DFT results

Ru(0001)-(2×2) with 0.25 ML of O in hcp sites, surface Ru atom (bonded to 9 Ru, and to O and C of the adsorbate; 1.2 Å below the adsorbate-free surface's top heavy atom; one of 3 alike) beside intact adsorbed tricarbonyl(2,3-dimethylbutadiene)ruthenium, 0.99 nm⁻² coverage / r2SCAN on r2SCAN+rVV10 geometries (remark: at best metastable, as a reacted form is lower) / Bader charge of Ru (ground state): 0.19 e / Bader charge of Ru (with the core hole, counting its charge): -0.12 e